Crystal; Space group; Case; Functional; Result; experiment
Ni2Cu5 (001) surface; C2/m; thickness t = 14.9 Å; r2SCAN meta-GGA; workfunction 4.67 eV; -
Cu3Ti-type Cu3Sn; -; -; DFT (PBEsol); formation enthalpy -0.02 eV per atom; formation enthalpy -32.8 kJ/mol, or -0.085 eV/atom (orthorhombic Cu3Ti type)